Simulation summary

Crystal, Symmetry, Functional, Result
SnCu3Br2F6, "C2/m, monoclinic", DFT (r2SCAN), DOS(EF) (with SOC) 0.34 per eV per atom
ScPdIn2, I4/mmm, DFT (r2SCAN), scandium 3d density of states at the Fermi energy per eV per scandium atom 1.09; palladium 4d density of states at the Fermi energy per eV per palladium atom 0.31; indium 5s density of states at the Fermi energy per eV per indium atom 0.062; indium 5p density of states at the Fermi energy per eV per indium atom 0.41
PrAg2In, Fm-3m, DFT (r2SCAN), unscreened Drude plasma energy 4.37 eV; first (lowest) plasmon energy 11.77 eV; total solar absorptance of an opaque surface 45 %; visible light transmission (VLT) through a 10 nm film 25 %; interband ε2 averaged over 800–2500 nm 24
Ga12PdU4, "Im-3m, cubic", DFT (r2SCAN), largest local spin moment inside an integration sphere 2.32 μB; stabilization energy of the best altermagnetic state over the best competing magnetic state -26 meV per magnetic atom
Bi4Sr3BaO12, "P1, triclinic", DFT (r2SCAN), C11 183 GPa; C12 97.6 GPa; C13 79.4 GPa; C22 192 GPa; C23 74.8 GPa; C33 188 GPa
AuCo3La3, "P2_1/m, monoclinic", DFT (r2SCAN), mean atomic volume 24.0 Å³/atom
Zn3Pd2Sc3, "P-62m, hexagonal", DFT (r2SCAN), Im ε_inter at ħω = 3 eV 8.9; Im ε_inter at ħω = 5 eV 8.8
Ni2SrTeO6, "R3, rhombohedral", r²SCAN+U, calculated bandgap 2.56 eV
CuGa2Te3I, Cm, r²SCAN+rVV10, centroid of the occupied Te 5s PDOS (E_VBM = 0) -11.61 eV; Te 5p orbital occupancy per atom 4.3; centroid of the occupied Te 5p PDOS (E_VBM = 0) -3.15 eV; I 5p orbital occupancy per atom 5.2; centroid of the occupied I 5p PDOS (E_VBM = 0) -3.26 eV
Cr(HSeO3)(SeO3)·2H2O, "Pc, monoclinic", r²SCAN+U+rVV10, average Bader volume per Cr atom 7.6 Å3; average Bader volume per H atom 1.5 Å3; average Bader volume per Se atom 15.7 Å3; average Bader volume per O atom 15.3 Å3
MnPt3, P63/mmc, DFT (r2SCAN), calculated band gap in the presence of spin-orbit coupling 0.00 eV
NpZn2KCl8, "R-3, rhombohedral", r²SCAN+U, average Bader volume per K atom 25.7 Å3; average Bader volume per Zn atom 12.7 Å3; average Bader volume per Np atom 21.3 Å3; average Bader volume per Cl atom 32.9 Å3